Computed values

Q: What does LDA give for cubic Ta$_3$NbCo$_4$Ge$_4$ [No. 215]?
A: The Hill shear modulus is 114.2 GPa, the polycrystalline Young's modulus (Hill) is 291.4 GPa, the highest Γ-point phonon frequency of the simulation cell is 324.4 cm-1, the energy relative to the composition-weighted average of NbCoGe and TaCoGe in their F$\bar{4}$3m forms is -0.298 meV per atom, the Hill-averaged Poisson ratio is 0.276 and the longitudinal sound velocity v$_l$ (polycrystalline) is 5.795 km/s.

Q: What does WC give for rhombohedral NaIrS$_2$ [No. 166]?
A: The average electron effective mass is 0.36 mₑ.

Task: estimate the LDA result for orthorhombic MoPAs [No. 36].
Answer: DOS near E$_F$ (about ±0.2 eV) 0.172 states/eV per atom

Q: What does LDA give for NbPt3 [P63/mmc]?
A: The DOS near E$_F$ (about ±0.2 eV) is 0.633 states/eV per atom.

Q: What does PET-OMAD-S (machine-learned potential) give for Mg2LuAs2 [#164]?
A: The volume per atom is 22 Å³/atom.

Task: estimate the PET-OMAD-S (machine-learned potential) result for hexagonal PbAgBi [No. 186].
Answer: second-order elastic constant C$_{44}$ 18.54 GPa, Hill-averaged Poisson ratio 0.397, longitudinal sound velocity v$_l$ (polycrystalline) 2.390 km/s, transverse acoustic velocity v$_T$ in polycrystalline form 0.987 km/s and Debye temperature from elastic wave velocities 110.5 K

Q: What does PBEsol give for tetragonal CuMn$_2$InS$_4$ [No. 121] (fixed CuMn$_2$InSe$_4$ cell)?
A: The lowest zone-center optical phonon frequency (negative if imaginary) is 69.27 cm-1.

Q: What does MACE-MPA-0 (machine-learned potential) give for tetragonal Sr$_2$TiNbO$_6$ [No. 87] (+2% strain applied along the [110] axis)?
A: The volume per atom is 13 Å³/atom.